Relaxed structures from a DFT study of Si on Y's site next to a vacancy of O in Y2O3 (Ia-3); on the Y site with 6 O at 2.25 to 2.33 Å

They can include metastable forms, forms that only their symmetry keeps from distorting, and reference structures, such as a clean host or a free molecule. Many lattices were held, and may come from another functional. Learned potentials proposed many of the starting structures, and made any amorphous part.

A supercell with the defect (95 O, 1 Si and 63 Y atoms, charge -3), relaxed in r2SCAN:
159
Lattice="0 -10.6089 -10.6089 -10.6089 10.6089 0 10.6089 0 -10.6089" pbc="T T T"
O 6.767 -6.677 -20.163
O 9.489 -9.102 -19.807
O 1.377 -1.017 -19.717
Y 7.596 -5.309 -18.558
Y -2.331 0.008 -18.552
Y 5.28 -2.635 -18.265
Y -0.017 2.651 -18.235
O 9.207 -6.359 -17.399
O 3.922 -4.257 -17.417
O 1.387 1.058 -17.419
O 6.335 -6.804 -17.285
O 1.035 -3.804 -17.298
O -0.978 -1.455 -17.318
O 6.762 -3.927 -16.967
O 3.797 -1.371 -17
O -1.493 1.378 -16.927
Y -2.557 -2.351 -15.974
Y 7.918 -7.639 -15.89
Y 0.029 -5.337 -15.89
Y 5.289 -5.34 -15.896
Y 10.599 -5.306 -15.908
Y 2.655 -2.998 -15.929
Y 0.012 0.013 -15.912
Y 2.651 2.311 -15.925
O 3.797 -6.712 -14.852
O -1.438 -3.93 -14.874
O 9.085 -3.943 -14.892
O 1.524 -1.374 -14.874
O -3.863 1.333 -14.872
O -4.031 -1.691 -14.591
O 6.301 -1.494 -14.552
O 4.264 -3.817 -14.544
O 1.064 1.498 -14.535
O -1.056 3.785 -14.534
O 3.72 -9.598 -14.422
O 6.658 -6.384 -14.412
O 1.404 -4.251 -14.432
O -1.326 -1.023 -14.416
O 3.928 1.037 -14.423
Y 0.015 -2.646 -13.609
Y 5.252 -8.07 -13.516
Y -2.297 -5.3 -13.26
Y 3.007 -5.319 -13.257
Y 2.32 -0.001 -13.261
Y 7.571 0.002 -13.266
Y -2.32 5.288 -13.269
Y -3.041 -0.011 -13.246
Si -6.632 -0.139 -13.098
Y -5.256 -2.65 -13.048
Y 0.022 -8.008 -12.9
Y 5.296 -2.658 -12.918
Y 0.013 2.644 -12.918
O 1.381 -6.296 -12.114
O -3.914 -4.281 -12.082
O 6.665 -4.264 -12.117
O 3.926 -1.041 -12.098
O -1.325 1.021 -12.105
O 1.406 4.254 -12.104
O 4.268 -6.777 -11.977
O -1.04 -3.793 -11.988
O 1.068 -1.5 -11.989
O 6.299 1.498 -11.979
O 4.265 3.832 -11.982
O -1.102 6.747 -12.021
O -4.034 1.679 -11.928
O 6.779 -1.382 -11.655
O 1.522 1.376 -11.654
O -1.434 3.939 -11.655
O -1.513 -6.67 -11.635
O 3.816 -3.919 -11.649
O -3.859 -1.381 -11.613
O 1.214 -9.025 -11.356
Y -8.041 -2.247 -10.697
Y -5.256 0.149 -10.651
Y 0.03 5.352 -10.655
Y 2.641 -7.639 -10.619
Y -5.317 -5.274 -10.611
Y 0.001 -5.314 -10.611
Y -2.667 -2.997 -10.612
Y 2.654 -2.314 -10.595
Y 0.017 -0.014 -10.61
Y 5.294 -0.002 -10.596
Y 7.939 2.316 -10.606
Y -2.553 2.366 -10.561
Y 2.653 3.001 -10.601
Y -5.299 5.302 -10.607
Y -2.638 7.615 -10.628
O 1.488 -3.922 -9.571
O -1.486 -1.382 -9.591
O -3.783 3.962 -9.553
O 1.533 6.708 -9.578
O -6.759 1.44 -9.506
O 3.794 1.372 -9.548
O -1.553 9.224 -9.521
O -6.347 -1.443 -9.335
O 1.034 -6.76 -9.201
O -4.27 -3.811 -9.229
O 4.271 -1.506 -9.231
O -0.972 1.459 -9.216
O 1.032 3.826 -9.246
O -4.238 6.803 -9.24
O -1.393 -4.26 -9.108
O 1.389 -1.063 -9.106
O 6.65 1.043 -9.109
O -3.893 1.106 -9.1
O -6.664 4.29 -9.102
O 3.918 4.26 -9.112
O -1.349 6.351 -9.133
Y -0.008 -2.653 -8.28
Y 5.278 2.629 -8.265
Y -5.285 2.684 -8.289
Y 0.018 7.986 -8.33
Y 2.302 -5.305 -7.954
Y -7.607 0.023 -8.006
Y -2.307 -0.003 -7.962
Y -2.96 5.312 -7.963
Y 2.301 5.315 -7.966
Y 3.008 -0.017 -7.913
Y 0.019 2.641 -7.6
Y -5.287 7.945 -7.61
O -3.959 -1.04 -6.822
O 1.375 1.03 -6.829
O -1.354 4.269 -6.792
O -6.667 6.328 -6.811
O -3.923 9.539 -6.785
O 1.031 -3.856 -6.702
O -1.113 -1.502 -6.714
O -6.337 1.513 -6.673
O -4.226 3.813 -6.677
O 4.272 1.44 -6.643
O 3.825 -1.429 -6.361
O -1.542 1.395 -6.396
O 1.516 3.937 -6.376
O -3.784 6.658 -6.368
O -9.125 3.918 -6.337
Y -2.668 -2.312 -5.313
Y -5.314 0.005 -5.324
Y 2.591 2.274 -5.265
Y -2.629 3 -5.293
Y -5.296 5.292 -5.326
Y -7.973 7.619 -5.276
Y -0.01 0.026 -5.25
Y -5.351 10.462 -5.161
O 1.227 -1.568 -4.566
O -3.83 1.387 -4.269
O -6.795 3.913 -4.267
O 0.811 1.723 -4.111
O -1.092 3.868 -3.909
O -6.311 6.733 -3.948
O -1.458 -1.034 -3.809
O -3.938 4.266 -3.803
O -9.229 6.296 -3.796
Y 0.018 -2.594 -3.028
Y -5.31 2.662 -3.001
Y -7.595 5.32 -2.659
O -1.462 1.039 -1.505
O -9.814 8.899 -1.203
O -6.789 6.761 -1.073
Y -0.025 -0.006 -0.057
